Calculated properties

Ba4Hf3S10 (I4/mmm), +3.6% shear strain between [100] and [001] / HSE06 / calculated electronic band gap 1.4 eV
InN (P42/mnm) / HSE06 / calculated electronic band gap 0.8 eV [experiment: InN (wurtzite, P63mc): band gap = 0.69 eV (298 K)]
TiNbAs (P4/nmm), on the lattice of TiNbSb / optB88-vdW / calculated electronic band gap 0.0 eV
InAl3BN5 (Cm) / r2SCANh / calculated electronic band gap 3.4 eV
BaRh2Sn (R-3m) / PBEsol / calculated electronic band gap 0.0 eV
BaMgAsO4F (C2/c) / B3LYP / calculated electronic band gap 6.2 eV
Sc2CoRh3Sn2 (Fmmm), +1.5% uniaxial strain along [100] / HSE12s / calculated electronic band gap 0.0 eV
CoNi4Al5 (P3m1), 2 GPa / HSE06 / calculated electronic band gap 0.0 eV
Ag8In3Au (R3m) / HSEsol / calculated electronic band gap 0.0 eV
InAlTe2 (Pnma) / vdW-DF-cx / calculated electronic band gap 0.0 eV
BaPdRhGe2 (F222), F222-type ordering / PBEsol / calculated electronic band gap 0.0 eV
Mo2W2S7Te (P3m1), ε_[11-20] = +1.6%, uniaxial / B1WC / calculated electronic band gap 1.1 eV
CaPdO3 (P63/mmc), 8 GPa / HSE06 / calculated electronic band gap 3.0 eV
Zn2Sb2O7 (C2/m), +2.4% uniaxial strain along [001], other dimensions held / WC / calculated electronic band gap 1.7 eV
CrTa4ZrB6 (P2/m) / optB88-vdW / calculated electronic band gap 0.0 eV
Cs2RbTl3I6 (C2/m) / DD-r2SCANH / calculated electronic band gap 4.9 eV
CdCoF5 (Immm), FM / HSE06 / calculated electronic band gap 3.4 eV
Ti4PdPtNi2Si4 (Pm) / AM05 / calculated electronic band gap 0.7 eV
HgMg7S6Se2 (P3m1) / HSE06 / calculated electronic band gap 2.4 eV
C6H5N3OS (P21), 6 GPa / HSE06+D3(BJ) / calculated electronic band gap 3.2 eV
Si2Ge3 (R3m) / PBEsol / calculated electronic band gap 0.4 eV [experiment: Si0.4Ge0.6 (alloy, amorphous): optical gap = 1.41 eV (film, hydrogenated alloy)]
Ta3VC4 (Pm-3m) / PBEsol+DMFT / calculated electronic band gap 0.0 eV
InGa4PAs4 (R3m) / HSE06 / calculated electronic band gap 0.9 eV
SrPtSb (P63/mmc) / PBEsol+SOC / calculated electronic band gap 0.0 eV